## first intermediate in the aqueous cleavage of the Si-N bond of Si(NH2)3-NHSiH3 (a cluster model of silicon nitride) by HF2⁻ with NH4⁺, 3 further explicit waters, etchant at 1 mol/L, its parts already together, associative path; at this point: adduct
ωB97M-V/SMD//B3LYP-D4 results
Wiberg bond index (WBI) for the Si-N bond to the departing group: 0.74
net atomic charge of the silicon centre from intrinsic atomic orbitals: 1.76 e
intrinsic atomic orbital (IAO) charge of the departing nitrogen: -1.18 e
Wiberg index of the Si–F bond just formed: 0.46

## calcium and hafnium co-doped AlN, rocksalt phase, at 25% and 25% of the cation sites, respectively, relaxed lattice parameters and positions (zero stress), one Al24Ca12Hf12N48 SQS, no configurational averaging
HSE06 on r²SCAN+rVV10 geometries results
remark: this method missed its lab check
computed Eg (counting any defect levels): 2.6 eV

## the reaction SiF3CH3* → CH3* + SiF3* on Si-terminated CoSi2(111)
rev-vdW-DF2 results
remark: this method missed its lab check
Ea from the adsorbed reactant: 2.06 eV
apparent activation barrier, referenced to the gas-phase reactant: 1.78 eV

## Al1 N1, zinc interstitial (Zn(i)), each chemical potential set to the energy per atom of the pure element
rev-vdW-DF2 with HSE06 band edges results
remark: a lower state may be missing; not checked against measurements
E_form (EF at midgap): 6.36 eV
equilibrium charge state for a mid-gap Fermi level: 2 e

## La3Pd5Si (Imma), r2SCAN structure, axes a < c < b
r²SCAN+SOC results
average carrier speed at the Fermi level: 3.22 ×10⁵ m/s

## Al(hfac)I2 adsorbed on Al-terminated θ-CuAl2(001), hfac: hexafluoroacetylacetonate
rev-vdW-DF2 results
remark: an adsorbate has partly split; some starts fell apart, so it may be short-lived
longest O–C bond in the adsorbed species: 1.46 Å
max. C-C bond length (adsorbate): 1.52 Å
longest C–F bond in the adsorbed species: 1.37 Å

## free pair of neutral lanthanum and gold atoms, state: lowest found, energy reference: free atoms
scalar-relativistic r²SCAN results
remark: not checked against measurements
interatomic potential energy U(r) at r = 0.4 Å: 9278.2 eV
interatomic potential energy U(r) at r = 0.45 Å: 6490.6 eV
interatomic potential energy U(r) at r = 0.5 Å: 4693.7 eV
interatomic potential energy U(r) at r = 0.6 Å: 2593.4 eV
interatomic potential energy U(r) at r = 0.7 Å: 1488.7 eV
interatomic potential energy U(r) at r = 0.8 Å: 897.7 eV

## h-BN (P63/mmc, No. 194), cobalt dopant on a boron site (CoB)
r²SCAN+rVV10 results
nearest-neighbour Co–N distance, charge state +1: 1.76 Å
magnitude of the Co displacement from its lattice site for defect charge +1: 1.00 Å
nearest-neighbour Co–N distance, charge state -1: 1.86 Å
magnitude of the Co displacement from its lattice site for defect charge -1: 1.25 Å
nearest-neighbour Co–N distance, charge state -2: 1.89 Å
magnitude of the Co displacement from its lattice site for defect charge -2: 1.32 Å

## V_OH defect (one H inside an O vacancy) in a-In-Ga-Zn-O with In:Ga:Zn = 5:1:6, q = +1, μ₃-H with r(In–H) = 1.71, 2.25, 2.45 Å and shortest r(O···H) = 2.37 Å
DFT-r2SCAN results
remark: a learned potential made the glass; this method's wavenumbers just missed their lab check
frequency of the highest harmonic H mode: 1825 cm⁻¹
Bader net charge on hydrogen: -0.42 e

## polar orthorhombic (Pca21) ZrO2 with Ba on 6.25% of the cation sites and compensating vacancies on 3.12% of the O sites, (001) film, biaxial strain ε = +2%, one quasi-random cation arrangement in a Zr30Ba2O62 cell
r²SCAN+rVV10 results
remark: not checked against measurements
a-axis length: 5.422 Å
lattice constant b: 5.157 Å
lattice constant c: 5.088 Å

## reaction Rh(acac)3* → Rh(CH3C(O)CHC(CH2)O)(acac)2* + H* on Rh(111) precovered with 5.1 O per nm², 1.57 nm² cell, acac: acetylacetonate
harmonic transition-state theory on RPBE//rev-vdW-DF2 results
remark: any barrier to entering the layer is left out; may be too fast, as any rise to the separated fragments isn't counted
decadic logarithm of the reactive sticking coefficient at 300 °C in the absence of blocking by the layer: -38.8

## TiO2 (anatase, 8 f.u.) with Al on 1 of the Ti sites and 1 Li in interstitial positions, most stable of the configurations tested, unstressed P222 structure, axes as in ideal anatase with a ≤ b, single-domain constant-strain values at 0 K
DFT-PBEsol results
remark: the same calculation in r2SCAN+rVV10 missed its lab check
effective k value along b over ±1 MV/cm: 62.5
P_ind along b at 1 MV/cm: 5.45 μC/cm²
Wst (1 MV/cm, E ∥ b): 2.69 J/cm³

## NH2/Si(111):Cl, with each top-layer Si bonded to a single Cl, coverage 0.87 per nm², reacted: its N on 2 Si, inserted into a surface bond, and in the surface 1 Si-Si bond opened
r²SCAN+rVV10 results
remark: not checked against measurements; electrons probably enter the slab's conduction band, so it's sensitive to the cell and method; other products may be lower
reactive adsorption energy E_ads vs. gas-phase adsorbate (more negative = stronger binding): -1.39 eV

## first transition state encountered when aqueous F⁻ breaks the Si-O bond of Si(OH)F2-OSiH3 (a cluster representing SiO2), no further explicit waters, etchant at 1 mol/L, associative path; at this point: Si-F forms and H transfer
ωB97M-V/SMD//B3LYP-D4 results
Wiberg bond index (WBI) for the Si-O bond to the departing group: 0.75
net atomic charge of the silicon centre from intrinsic atomic orbitals: 2.04 e
intrinsic atomic orbital (IAO) charge of the departing oxygen: -1.02 e
Si-F Wiberg bond order (forming bond): 0.11

## the reaction (Cp)* + O* → cyclo[CCHCHCHCH]* + OH* on Mo(321)
r²SCAN+rVV10//rev-vdW-DF2 results
remark: the same calculation in rev-vdW-DF2 missed its lab check
activation barrier with respect to the separately adsorbed reactants: 1.25 eV

## amorphous InGaZnO4 (a-InGaZnO4), O atom (bonded to 3 In and 1 Zn at 2.08 to 2.24 Å), quenched structure 1, no defects
HSE06 on r²SCAN geometries results
remark: such values missed their lab check; a learned potential made the glass
¹⁷O QCC (C_Q): -2.00 MHz